With PET-OMAD-S (machine-learned potential), we obtain for orthorhombic Sc₂InN₃ (space group Pmmm, no. 47) a bulk modulus K of 192 GPa. Calculations on monoclinic ordered Rb₀.₅Na₀.₅Ag₂AuS₂ (space group C2/m, no. 12) with HSE12 yield a bulk modulus K of 9 GPa.